Simulation summary

| formula | space group | case | method | remark | result |
|---|---|---|---|---|---|
| dissociation of adsorbed Ti(CH₃)Cl₃ into Ti(CH₂)Cl₃* and H* on Al-terminated Al₃Ti(110) bearing 7.1 CH₃ per nm² | - | supercell area of 1.4 nm² | harmonic transition-state theory on r2SCAN+rVV10//rev-vdW-DF2 | the same calculation in rev-vdW-DF2 missed its lab check on clean surfaces' barriers; the layer has a lower arrangement that the search missed; the layer rearranges into a higher form than its reference, and a lower one may exist; the search may have missed a lower arrangement of the layer; the layer is metastable; a lower path may have been missed; may be too fast, as any rise to the separated fragments isn't counted | log10 of the unblocked reaction probability per gas-surface encounter at 300 °C (no blocking by the layer) -17.4 |
| Si | - | Se on a lattice site next to the O interstitial, q = +1, S = 1/2, approximate Cs symmetry | HSE06 | probably depends on the cell's size | summed spin population Σρ(O) 0.01 electrons; summed spin population Σρ(Se) 0.03 electrons; summed spin population Σρ(Si) 0.96 electrons |
| ruthenium replacing aluminum at a Σ9 (221)/[11̄0] symmetrical tilt grain boundary in NiAl with the CsCl structure | - | solute concentration per unit boundary area: 1.35 nm⁻² | LAK + Landauer transport | the same calculation in r2SCAN missed its lab check on pure metals' clean boundaries; a lower structure may exist; may not be converged | change in specific resistance relative to the clean grain boundary 0.12 fΩ m²; resistance–area product (RA) 1.30 fΩ m²; mean reflection coefficient for electrons 57.9 %; Landauer conductance per unit area 0.4451 ×10¹⁵ S/m² |
| amorphous indium gallium zinc oxide with an atomic ratio of In:Ga:Zn = 1:1:4 | - | O atom (bonded to 1 Ga and 3 Zn; 3.57 Å from the defect) at interstitial H (charge +1; as a hydroxyl; nearest metals Zn at 2.3 Å, Ga at 2.6 Å, Ga at 2.7 Å, In at 2.9 Å and Zn at 2.9 Å) | r2SCAN | not checked against measurements; a learned potential made the glass; without the cell's charged background, about 0.2 eV higher per unit of positive charge; with the core hole its sign may differ | initial-state O 1s binding energy relative to the average for oxygen in the defect-free film -0.19 eV; initial-state oxygen 1s core-electron binding energy minus that of the same atom without the defect -0.10 eV |
| step from cyclo[CCCH₂CHCCHCH₂CH]* and O* (initial state) to cyclo[CCCHCH₂CHCCHCH]* and OH* (final state) on the Pt(111) facet | - | - | harmonic transition-state theory on r2SCAN+rVV10//rev-vdW-DF2 | the same calculation in rev-vdW-DF2 missed its lab check on barriers | log10 of the forward rate coefficient in s⁻¹ per surface site at 200 °C, for unit coverages of the reactants -2.7; log10 of the forward rate coefficient in s⁻¹ per surface site at 300 °C, for unit coverages of the reactants 0.1; log10 of the forward rate coefficient in s⁻¹ per surface site at 400 °C, for unit coverages of the reactants 2.1; common logarithm of the rate constant of the back reaction in s⁻¹ per site, at 300 °C and unit coverages 0.7 |
| bare Mo(110) | - | band of the rock of CH3 bonded to N (the highest in wavenumber of 4 such; one mode per cell) at the reacting site before the step NMe2* → MeN=CH2* + H* (earlier: NMe2 is adsorbed alone), 1.1 nm² cell | r2SCAN+rVV10 | - | fraction of the band's vibrational character from the assigned motion 74 % |
| β-Ga₂O₃ | C2/m | Fe substituting for Ga next to N substituting for O, charge +1, spin 5/2, on the Ga site with 6 O at a mean 2.00 Å and the O site with 3 Ga at a mean 1.87 Å, about Cs symmetry, nucleus: O with 3 Ga at 1.82 to 2.06 Å and 1 Fe at 2.13 Å, 2.13 Å from the atom with the most spin, mean of 2 alike | HSE06 | - | ¹⁷O HFC principal value Aii (lowest in magnitude) -6.74 MHz; ¹⁷O HFC principal value Aii (second largest in magnitude) -6.86 MHz; ¹⁷O HFC principal value Aii (greatest in magnitude) -14.8 MHz; core spin-polarisation contribution to A_iso(¹⁷O) 1.79 MHz |
| layered hexagonal AlN alloyed with Ca and Si (16.7% and 16.7% of the cation sublattice, respectively), flat layers imposed | - | epitaxially strained to the (0001) plane of the wurtzite phase at +2% biaxial strain, single Al₃₂Ca₈Si₈N₄₈ SQS | HSE06 on r2SCAN+rVV10 geometries | not checked against measurements | ΔE vs. wurtzite film 368.9 meV per formula unit |
| cubic Ta | Im3̄m | randomly distributed substitutional Ni on Ta sites, c = 3.0/100 per lattice site | LDA on PBEsol geometries | - | g(EF), electronic density of states per atom at the Fermi level 1.1 states/(eV atom) |
| gas-phase protolysis MnCp2 + PH3 → Mn(PH2)Cp + CpH | - | - | ωB97M-V//ωB97X-D3(BJ) | this method missed its lab check on activation energies; a ground state's spin is unsure | activation enthalpy at 298 K (from separated reactants, sextet path) 102.2 kJ/mol |
| bare diamond(100), with symmetric dimers (2×1) | - | Hf atom (in C8H23HfN4; bonded to 4 N, and to C of the surface) of reacted Hf(NMe2)4 (split into C8H23HfN4 (on C) and H (on C)), coverage 0.99 per nm² | r2SCAN ΔSCF on r2SCAN+rVV10 geometries | its lab check passed, but had no case like this; its calibration, in a metal, may not carry over; other products may be lower; less sure for a transition metal in a compound | Hf 4f7/2 core-level binding energy (CLBE, from the surface's pre-adsorption vacuum level, aligned to one measured peak) 20.65 eV |
| clean m-ZrO₂(1̄11) | - | surface Zr atom (bonded to 6 O, and to Cl of the adsorbate; 1.3 Å below the adsorbate-free surface's top heavy atom; one of 4 alike) beside reacted PCl3 (split into Cl2P (on O and Zr) and Cl (on Zr)), surface coverage 0.75 nm⁻² | PBEsol ΔSCF on r2SCAN+rVV10 geometries | its lab check passed, but had no case like this; its calibration, in a metal, may not carry over; other products may be lower; less sure for a transition metal in a compound | Zr 3d5/2 core-level binding energy (CLBE, from the surface's pre-adsorption vacuum level, aligned to one measured peak) 186.50 eV |
| cubic Al₄Sb₃As | P4̄3m | S substituting for Sb, chemically ordered alloy, elemental reservoirs (Δμi = 0 for all species) | rev-vdW-DF2 with HSE06 band edges | not checked against measurements | formation energy ΔEf with the Fermi level at the center of the bandgap -1.04 eV; preferred defect charge q with the electron chemical potential at mid-gap 1 e |
| O vacancy near the Al₂O₃/In-terminated InP(001) interface | - | 1.1 Å into the amorphous Al2O3 from interface 1, the upper cation-terminated (001) face of InP against Al2O3, total charge +1, reaction: H in the O vacancy → the vacancy + H on a nearby anion | HSE06 | one path at one site in one model; the products have a lower arrangement; the end differs between HSE06 and r2SCAN; not checked against measurements | barrier height for the reverse reaction 0.31 eV; reaction energy (negative = exothermic) 0.48 eV |
| amorphous gallium-zinc oxide (1:5 Ga:Zn) | - | Ga atom (bonded to 4 O; 3.87 Å from the defect) at an O vacancy holding one H (charge +1; as H on metal; the missing O was bonded to 1 Ga and 2 Zn; nearest metals Zn at 1.7 Å, Zn at 1.9 Å, Ga at 2.4 Å, Zn at 2.8 Å and Zn at 2.8 Å) | LAK on r2SCAN geometries | such values missed their lab check; a learned potential made the glass | ⁷¹Ga quadrupole coupling constant (C_Q) 7.0 MHz |
| gaseous BrF | - | name: bromine monofluoride | binary-encounter-Bethe (BEB) theory on Hartree-Fock orbitals with an ωB97M-V threshold | this method missed its lab check | maximum total EI cross section 4.71 Å² |
| amorphous In-Ga oxide (In:Ga = 2:1) | - | O atom (bonded to 4 In; 2.55 Å from the defect) at interstitial H (charge -1; as H on metal; nearest metals In at 1.8 Å, In at 2.0 Å, In at 3.0 Å, In at 3.4 Å and Ga at 3.5 Å) | LAK on r2SCAN geometries | such values missed their lab check; a learned potential made the glass; usually not the lowest form at this charge; includes a lasting rearrangement of the glass | electric quadrupole coupling constant C_Q of the O-17 nucleus 1.63 MHz |
| bare zinc-blende ZnS(110) | - | C atom (bonded to 3 H and N; one of 2 alike) of intact adsorbed SiMe3(NMe2), surface coverage 0.82 nm⁻² | r2SCAN ΔSCF on r2SCAN+rVV10 geometries | its lab check passed, but had no case like this | C 1s core-level binding energy (CLBE, from the surface's pre-adsorption vacuum level, aligned to one measured peak) 290.94 eV |
| Ga vacancy near the interface of a SiO₂ layer on a GaN(11̄00) substrate | - | 4.3 Å deep in GaN, measured from interface 2, 4-fold coordinated by N | HSE06 | one site in one model; one charge is only metastable; the defect moves or rebonds away from this site; not converged with the cell's size; this method missed its lab check | optical (vertical) defect level for charge +4 → +3, referenced to the valence band edge of GaN 0.68 eV; Franck-Condon relaxation energy in charge state +3 after the vertical transition from +4 0.71 eV; optical (vertical) defect level for charge +3 → +4, referenced to the valence band edge of GaN -0.62 eV; Franck-Condon relaxation energy in charge state +4 after the vertical transition from +3 0.59 eV; mass-weighted structural difference between the equilibrium geometries in charge states +4 and +3 2.4 amu^½ Å |
| gaseous SiMe2F(NHSiMe3) | - | name: fluorodimethyl(trimethylsilylamino)silane | CCSD(T)//ωB97X-D3(BJ) | not checked against measurements | vertical ionization potential 9.48 eV; adiabatic ionization energy (AIE) 8.70 eV |
| otherwise clean GaAs(001)–c(4 × 4)-α | - | reaction AsH2C(CH3)3(g) + CH3* → AsHC(CH3)3* + CH4(g) (exchange with a surface group; the molecule's H atom bonds to the surface group's C atom, and the rest of the molecule stays on the surface) at a surface Ga atom, with H on a neighbouring As, dimer in the middle of its block, 1.28 nm² surface cell | r2SCAN+rVV10 | not checked against measurements | adsorption energy before reaction, E(adsorbed) − E(separated) -0.95 eV; E(separated products) − E(separated reactants) -0.16 eV; reaction energy to the adsorbed product state, referenced to the separated reactants, before desorption -0.34 eV; energy of desorption of the gaseous product 0.18 eV |
| F-terminated m-HfO₂(1̄11) (18.3 F nm⁻²) | - | I atom (bonded to Hf; one of 3 alike) of intact adsorbed HfI4, surface coverage 0.76 nm⁻² | r2SCAN on r2SCAN+rVV10 geometries | the surface is metastable, as it has a lower form; at best metastable, as a reacted form is lower; a bond of the surface opens | ground-state q_Bader(I) -0.47 e; Bader charge on I in the core-hole state, including the charge of the hole 0.16 e; Bader electron gain ΔN of the adsorbate in response to core ionization (overestimates the transferred charge) 0.14; peak-to-peak variation of the initial-state iodine 3d5/2 shift among like atoms 0.06 eV |
| α-quartz GeO₂ | P3₁21 | Mg substituting for Ge, total magnetization 4 μB (charge +2) and 3 μB (charge +1), defect in a metastable atomic configuration at charges +2 and +1 | HISS | the same atoms are lower as another defect; such barriers missed their lab check, and real ones can be far lower | Eb,p (classical, CC diagram, q = +1 before capture) 0.00 eV; hole capture barrier from Marcus theory (initial charge state +1) 0.00 eV |
| PtSSe over ZrS₂ (Se, Pt and S planes from the bottom up) at the AbC AbC/AbC BcA midpoint stacking | - | anion positions in capital letters, lowest plane first, strained to remove the lattice mismatch | rev-vdW-DF2 | not checked against measurements; sensitive to the choice of valence shells | relative stacking energy (AbC AbC taken as zero) 30.04 meV per unit cell; perpendicular distance between facing atomic planes of neighbouring layers 3.091 Å |